{"compound": "α-aluminum oxide", "space_group": "R-3c", "system": "aluminum-site ruthenium (RuAl), lowest-energy structure taken separately for each charge", "method": "HSE06 hybrid DFT", "remark": "the supercell may bias an open shell's anisotropy; not checked against measurements", "P_min (q = 0), lowest principal value of the elastic dipole tensor Pij (P > 0 for expansion) [eV]": 9.8, "intermediate eigenvalue of the elastic dipole tensor in charge state 0 (positive for lattice expansion) [eV]": 10.3, "largest eigenvalue of the defect force-dipole tensor at charge 0 (positive when the defect expands the lattice) [eV]": 10.3}
{"compound": "a-SiO2 with a surface OH coverage of 4.1 per nm²", "system": "reaction O-H* + SiMe3Cl → O-SiMe3* + HCl (SiMe3Cl = chlorotrimethylsilane), 1.45 nm² supercell", "method": "ωB97M-V//r2SCAN+rVV10", "remark": "not checked against measurements; one patch of a glass that a learned potential made; the slab has a lower form", "adsorbed-product state energy with respect to the isolated reactants [eV]": -0.61, "net reaction energy with reactants and products at infinite separation [eV]": -0.34, "desorption energy E_des of the gas-phase product [eV]": 0.28}
{"compound": "CH2(ads) → CH(ads) + H(ads) on Al-terminated γ-TiAl(110)", "method": "harmonic transition-state theory on r2SCAN+rVV10//rev-vdW-DF2", "remark": "the same calculation in rev-vdW-DF2 missed its lab check on barriers; the slab's lower magnetic state isn't used", "log10(k1/s⁻¹), forward step, T = 200 °C": 9.2, "log10(k1/s⁻¹), forward step, T = 300 °C": 9.9, "log10(k1/s⁻¹), forward step, T = 400 °C": 10.4, "log₁₀(k_−1/s⁻¹), reverse step, per site with θ = 1 for each reacting adsorbate, T = 300 °C": 5.4}
{"compound": "the gas-phase dissociative electron attachment e⁻ + ZrCpF3 → ZrF3⁻ + Cp", "method": "PBE0-D3(BJ)//ωB97X-D3(BJ)", "remark": "not checked against measurements", "thermodynamic threshold energy at 0 K [eV]": 3.19}
{"compound": "m-zirconium dioxide", "system": "oxygen-site sulfur (SO), 3-coordinate O site, mean O–Zr bond length 2.09 Å, spin-only moments 0 μB (charge +6) and 1 μB (charge +5), charge +5 in a higher-lying local minimum", "method": "DD-r2SCAN", "remark": "it has rearranged away from the named sites; one charge is never the lowest (negative U); an unsure charge correction", "(6+/5+) thermodynamic transition level above the valence band edge [eV]": 4.45, "(6+/5+) thermodynamic transition level below the conduction band edge [eV]": 1.56}
{"compound": "the Σ17 (334)[1-10] symmetric tilt grain boundary in bcc Ta", "method": "PBEsol+SOC + Landauer transport", "remark": "the same calculation in r2SCAN missed its lab check; may include another fault beside the boundary; a lower structure may exist", "RA product [fΩ m²]": 0.640, "mean reflection coefficient for electrons [%]": 52.9, "area-normalised Landauer conductance, G/A [×10¹⁵ S/m²]": 0.8270}
{"compound": "Br/RuAl(110) with 12.0 Br atoms nm⁻² adsorbed on the originally clean surface", "system": "removal of one surface atom as AlBr3(g), 1.00 nm² surface cell", "method": "RPBE//r2SCAN+rVV10", "remark": "not checked against measurements; a rebuilt layer, which a real surface needn't reach; an upper bound; r2SCAN+rVV10's magnetism here may be an artefact", "ΔE_removal at the most favorable site found, with any ligands drawn from the surface [eV]": 0.08}
{"compound": "gas-phase dissociative ionization e⁻ + Rh(thd)(CO) → Rh(thd) + CO⁺ + 2 e⁻", "system": "thd: 2,2,6,6-tetramethyl-3,5-heptanedionato", "method": "B2GP-PLYP-D3(BJ)//ωB97X-D3(BJ)", "remark": "not checked against measurements; a ground state's spin is unsure", "thermodynamic threshold energy at 0 K [eV]": 16.57}
{"compound": "low-density a-InGaZnO4 (ρ = 5.24 g/cm³)", "system": "Zn atom (neighbours O at 1.84, 1.91 and 1.99 Å; nearest metal Ga at 2.73 Å; 2.75 Å from the defect) at an O vacancy (charge +2; the missing O was bonded to 2 Ga and 1 Zn; nearest metals Zn at 2.8 Å, Ga at 3.0 Å, Ga at 3.1 Å, Ga at 3.1 Å and Zn at 3.1 Å)", "method": "LAK on r2SCAN geometries", "remark": "such values missed their lab check; a learned potential made the glass; includes a lasting rearrangement of the glass", "C_Q(⁶⁷Zn) [MHz]": 47.9, "quadrupolar asymmetry": 0.69}
{"compound": "the reaction CCHCHCHC(C)CHC* → CCHC(C)CHCHCC* + H* on Ru(0001)", "method": "optB88-vdW//rev-vdW-DF2", "remark": "not checked against measurements", "ΔrE for separately adsorbed species [eV]": 0.43}
{"compound": "Y,Ce-codoped polar orthorhombic (Pca2_1) Hf0.5Zr0.5O2 with Y on 12.5% and Ce on 6.25% of the cation sites and compensating vacancies on 3.12% of the O sites", "system": "zero pressure, single Hf13Zr13Y4Ce2O62 SQS realization, uniform (no nucleation or domain walls) switching through the tetragonal phase", "method": "r2SCAN+rVV10", "remark": "not checked against measurements; the polar phase is strongly distorted; a more distorted form of the stress-free polar phase is lower; the reversed state isn't stable", "barrier to reach the tetragonal phase [meV per formula unit]": 6.8}
{"compound": "monoclinic HZO (HfZrO4)", "space_group": "Pc", "system": "Au_i migration, an ordered alloy, path: the lowest for long-range travel along one line, charge +3", "method": "HSE06 hybrid DFT", "remark": "depends on the cell's size; not checked against measurements", "barrier height for migration [eV]": 2.25}
{"compound": "gas-phase reaction ZnMe(NiPr2) → ZnMe + NiPr2", "method": "CCSD(T)//PBE0-D3(BJ)", "remark": "not checked against measurements", "BDE at 298 K [kJ mol⁻¹]": 326.0}
{"compound": "zinc-blende SiGe", "space_group": "F-43m", "system": "vacancy of Si, an ordered alloy, in its lowest form at each charge", "method": "HSE06 hybrid DFT", "remark": "the spin is unsure; not checked against measurements", "P_min (q = 0), lowest principal value of the elastic dipole tensor Pij (P > 0 for expansion) [eV]": -15.3, "intermediate eigenvalue of the elastic dipole tensor in charge state 0 (positive for lattice expansion) [eV]": -15.3, "largest eigenvalue of the defect force-dipole tensor at charge 0 (positive when the defect expands the lattice) [eV]": 1.9}
{"compound": "amorphous HfO2 surface at a coverage of 6.7 OH per nm²", "system": "surface O atom (bonded to H, and to C of the adsorbate; donating an H bond to O; 0.2 Å below the adsorbate-free surface's top heavy atom) beside reacted HCHO (turned into CH3O2 (with OH from the slab, on Hf)), adsorbate coverage of 0.84 per nm²", "method": "r2SCAN ΔSCF on r2SCAN+rVV10 geometries", "remark": "its lab check passed, but had no case like this; one small patch, and a learned potential made the glass; other products may be lower", "BE(O 1s) relative to E_vac of the surface prior to adsorption (single-line experimental calibration) [eV]": 536.65, "EB(O 1s) − EB(substrate O 1s) [eV]": 2.31, "ΔBE_initial(O 1s) vs. substrate peak [eV]": 0.60, "O 1s final-state shift vs. the substrate line [eV]": 1.71}
{"compound": "3C-SiC (space group F-43m) doped with 3.0×10²¹ cm⁻³ Sb occupying 6.25% of the Si sites", "system": "neutral dopants in a periodic supercell, undoped r2SCAN lattice parameters, without SOC", "method": "TASK on r2SCAN geometries", "remark": "not checked against measurements", "Fermi energy measured from the bottom of the conduction band in the dopant-free host with as many added electrons and a uniform neutralizing background [eV]": 1.040}
{"compound": "wz-AlN with Y on 16.7% of all cation sites, added plane by plane to adjacent (0001) layers", "system": "relaxed lattice, Al40Y8N48 simulation cell, single ferroelectric domain", "method": "DFT (PBEsol)", "remark": "not checked against measurements", "e33 [C m⁻²]": 1.42, "e31 [C m⁻²]": -0.47, "e15 [C m⁻²]": -0.59, "effective piezoelectric stress coefficient e31,f of a clamped film [C m⁻²]": -1.03}
{"compound": "cubic nickel disilicide (NiSi2)", "space_group": "Fm-3m", "system": "substrate-free layer, 0.31 nm thick, parallel to the (111) plane, 3-atomic-layer slab, Si-terminated on both sides, unrelaxed spacing of 0.78 Å to the subsurface Ni layer", "method": "r2SCAN meta-GGA", "remark": "this method missed its lab check on elements' work functions", "work function [eV]": 4.43}
{"compound": "solid MgCl2", "space_group": "R-3m", "system": "etch reaction MgCl2(s) + NMe3(g) → MgCl2(NMe3)(g)", "method": "rev-vdW-DF2//r2SCAN+rVV10", "remark": "only r2SCAN+rVV10 has a lab check's verdict", "energy of the overall reaction per atom removed [eV]": 1.14}
{"compound": "[RuF4(H2O)2] species in an aqueous medium", "system": "spin-1 octahedral complex", "method": "ωB97M-V/SMD//B3LYP-D4 with no outer waters", "IAO partial charge of Ru [e]": 1.89, "mean q_IAO per F ligand [e]": -0.59, "mean IAO charge of the aqua ligands [e]": 0.23, "intrinsic atomic orbital (IAO) charge of the most positive hydrogen [e]": 0.456, "Nα − Nβ on Ru": 1.67}
{"compound": "polar Pca2₁ HfO2 with cation-site Gd and anion-site F fractions of 3.12% and 1.56% respectively", "system": "zero pressure, single Hf31GdO63F SQS realization, uniform (no nucleation or domain walls) switching through the tetragonal phase", "method": "DFT-LDA", "remark": "the same calculation in r2SCAN+rVV10 missed its lab check; real films switch at far lower fields", "intrinsic coercive field for forward switching, from the steepest slope of the energy path [MV/cm]": 17.6, "intrinsic switching field from the maximum slope of the energy path, backward [MV/cm]": 17.7}
{"compound": "cubic tantalum monocarbide (TaC)", "space_group": "Fm-3m", "system": "interstitial oxygen atom (O_i), P_O2 = 1 bar, solid solution only, compounds not considered", "method": "RPBE on rescaled r2SCAN geometries", "remark": "not checked against measurements", "common logarithm of the equilibrium O-to-host atom ratio in solid solution at 100 °C": -38.8, "common logarithm of the equilibrium O-to-host atom ratio in solid solution at 400 °C": -23.5, "common logarithm of the equilibrium O-to-host atom ratio in solid solution at 800 °C": -16.4}
{"compound": "monoclinic gallium(III) oxide", "system": "vacancy on the O sublattice, 3-fold O site (bonded to 2 tetrahedral Ga), q = +2, without phonon–carrier scattering, defect density 1e20 cm⁻³, within the RTA at 300 K", "method": "r2SCAN + T-matrix and Boltzmann transport", "remark": "this method missed its lab check on dopants that give free carriers; the defect's scattering is probably a little low; a lower structure may have been missed; this charge state may not be the stable one", "ν at 50% cumulative κL [THz]": 1.8, "mean free path below which phonons carry 50% of the heat [nm]": 78}
{"compound": "substitutional F on the O site in amorphous In-Ga-O (In:Ga = 3:1)", "system": "+1 charge state, F as fluoride coordinated to three In atoms at 2.19, 2.21 and 2.21 Å", "method": "r2SCAN meta-GGA", "remark": "a learned potential made the glass", "wavenumber of the highest harmonic normal mode of the defect in a frozen host [cm-1]": 380, "net charge on that F (Bader partitioning) [e]": -0.79}
{"compound": "gas-phase dissociative electron attachment e⁻ + NiCl2(NCMe) → NiCl(NCMe) + Cl⁻", "system": "NCMe: acetonitrile", "method": "ωB97M-V//ωB97X-D3(BJ)", "remark": "not checked against measurements", "thermodynamic threshold energy at 0 K [eV]": -0.63}
{"compound": "Si3N4", "system": "recoiling Si atom, β-Si3N4 structure, bonded to 4 N, 182-atom cell at 0 K, kicked about 3° off [10-10], 51° from pointing at a bonded neighbour, on a line that passes 1.1 Å from the Si atom 2.8 Å ahead, one trajectory after a recoil of 35.7 eV", "method": "r2SCAN meta-GGA", "remark": "not checked against measurements", "stored energy E_stored of the displacement damage after structural relaxation [eV]": 13.80}
{"compound": "SiBrN(CH3)2_ads → SiN(CH3)2_ads + Br_ads on silicon-terminated NbSi2(10-12)", "method": "r2SCAN+rVV10//rev-vdW-DF2", "remark": "not checked against measurements", "ΔrE for separately adsorbed species [eV]": -0.41}
{"compound": "Gd-doped zinc-blende GaN (33.3% of cations replaced)", "system": "zero external stress, random alloy modelled by one Ga32Gd16N48 SQS", "method": "r2SCAN+rVV10", "V per cation [Å3]": 26.89}
{"compound": "amorphous In-Ga-Zn oxide (In:Ga:Zn = 1:3:2)", "system": "O atom (neighbours Ga at 1.83 Å (which has 4 O), Zn at 1.95 Å (4 O), Zn at 1.95 Å (4 O)), defect-free, quenched sample 5", "method": "LAK ΔSCF on r2SCAN geometries", "remark": "not checked against measurements; a learned potential made the glass", "core-electron binding energy shift ΔCEBE of O 1s from the O mean in the defect-free film [eV]": -0.33}
{"compound": "MFM capacitor at V = 0 (film: Pca21 HfO2 (001), both electrodes: W (110))", "system": "single-domain ferroelectric 8 cation planes thick, misfit taken up by straining bcc W, abrupt interfaces, taking P = 0 for cubic fluorite", "method": "r2SCAN+rVV10", "remark": "not checked against measurements", "zero-field OOP polarization of the mid-film geometry (ref. cubic fluorite) [μC/cm²]": 58.4, "electric flux density at the center of the film [μC/cm²]": 59.2, "out-of-plane strain ε33 at the film's midplane (reference: bulk at the same in-plane lattice) [%]": -0.2, "mean bulk cation–anion polar displacement along the out-of-plane direction [Å]": 0.29}
{"compound": "SiBr3 on Si-terminated TiSi(210) (b < c < a setting)", "method": "r2SCAN+rVV10//rev-vdW-DF2", "remark": "the same calculation in rev-vdW-DF2 missed its lab check; some starts fell apart, so it may be short-lived", "formation energy E_f with respect to gaseous HBr, SiH4 and H2 [eV]": -4.21}
{"compound": "surface reaction SiF3I(ads) → SiF2I(ads) + F(ads) on C49-TiSi2(021) with Si termination (lattice parameters a < c < b)", "method": "r2SCAN+rVV10//rev-vdW-DF2", "remark": "the same calculation in rev-vdW-DF2 missed its lab check; the path may rise further; only an estimate, as no saddle converged", "forward activation barrier from the adsorbed reactant [eV]": 0.32, "ETS − E(gas-phase reactant) [eV]": -0.01}